Computed values

transition-state theory on ωB97M-V//r²SCAN+rVV10 predicts that pentakis(dimethylamido)tantalum adsorbed on a full inhibitor layer of bis(dimethylamino)dimethylsilane (bound by SiMe2(NMe2)2 + H* → SiC4H12N* + C2H7N; 0.7 per nm²) on methylated amorphous SiO2 (a model of SiOCH), with 2.8 Si-CH3 and 1.4 OH per nm² (1.45 nm² cell) (remark: not checked against measurements; one patch of a glass that a learned potential made; the slab may have a lower form; with estimated vibrations) has a base-10 logarithm of the rate constant for desorption of the intact molecule in s⁻¹ at 150 °C of 10.8 and a base-10 logarithm of the rate constant for desorption of the intact molecule in s⁻¹ at 250 °C of 12.5.
r²SCAN-D4//ωB97X-D3(BJ) gives the gas-phase dissociative electron attachment e⁻ + MoCp(CO)2 → Mo(CO)2 + Cp⁻ (remark: not checked against measurements; a ground state's spin is unsure) a thermochemical threshold at 0 K of 2.52 eV.
HSE06 (partly with r²SCAN force constants) + T-matrix and Boltzmann transport gives Cd at a substitutional site in carbon (space group #227) (defect charge +1, spin moment 3 μ$_B$, concentration 1·10²⁰ cm⁻³, neglecting scattering by free electrons and holes) (remark: the same calculation in r2SCAN missed its lab check on dopants that give free carriers; leaves out scattering by the defect's spin or reorientation; from a small supercell, whose images affect the defect strongly) a suppression of the phonon thermal conductivity at 300 K of 79 % and a defect-induced thermal resistivity at 300 K of 1.5 m K/kW.
LAK on r²SCAN geometries predicts that an In atom (neighbours O at 2.13, 2.15, 2.19 and 2.21 Å; nearest metal Zn at 3.01 Å; 1.92 Å from the defect) with the most spin in its sphere at an O vacancy (charge +1; the missing O was bonded to 1 In and 2 Zn; nearest metals Zn at 1.7 Å, In at 1.9 Å, Zn at 2.3 Å, In at 3.3 Å and Zn at 3.3 Å) in amorphous InGaZnO4 (cooled at 270 K/ps) (remark: a learned potential made the glass; it may ionize in a larger cell; this form is never the stable one in HSE06) has a s-orbital spin population in the atom's PAW sphere of 0.134 electrons, a l = 1 projected spin population in the atom's PAW augmentation sphere of 0.079 electrons and a d-orbital spin population in the atom's PAW sphere of 0.004 electrons.
r²SCAN+rVV10 predicts that the etch step *AuCl2 + *Cl → AuCl3(g) (the Au is an adatom, and takes Cl from the terrace) on Au(111) with 5.2×10¹⁴ cm⁻² Cl adsorbed on the terrace (1.16 nm^2 surface supercell) (remark: the saddle may be that of another motion) has a Bader atomic charge of the reacting chlorine atom in the transition-state structure of -0.44 e.
a mean-field microkinetic model on optB88-vdW//rev-vdW-DF2 (worse than guessing on published processes) gives thermal ALD of RhAl on Al/Rh-terminated RhAl(110) from RhCp(CO)2, then Al(CH3)3, then H2 (doses: 10 Pa for 2 s then 100 Pa for 10 s then 100 Pa for 10 s, with 5 s purges) (remark: this model missed its lab check; the model has no sink for the precursor's carbon, so any that stays limits growth; self-limited growth, with solid C favoured) a net number of Al atoms deposited per unit area per cycle at 300 °C of 6.1 atoms/nm² and a net number of Rh atoms deposited per unit area per cycle at 300 °C of 5.8 atoms/nm².
PBE0-D3(BJ)//ωB97X-D3(BJ) gives the electron-attachment-induced fragmentation of vapor-phase MnI(CO)4 into Mn(CO)4⁻ and neutral I (remark: not checked against measurements; the double hybrid and the other functionals disagree) a thermochemical threshold at 0 K of 0.57 eV.
ωB97X-D3(BJ) gives gaseous PtH(CH3O)Cl2(CO)2 a dipole moment of 2.67 D.